Computed values

Calculations on bromine at the selenium position (BrSe) in Ag₃PSe₄ in Pmn2₁ (site 2a at 0 0.81 0.07) with r²SCAN with HSE06 band edges yield a ZPL energy for electron capture by the 0 charge state of 0.71 eV, a Franck-Condon shift dFC for capture of an electron by a center of charge 0 of 0.59 eV, a ⟨ħω⟩ (e⁻ capture, initial q = 0) of 21 meV and a classical electron capture barrier for charge state 0 of 0.01 eV.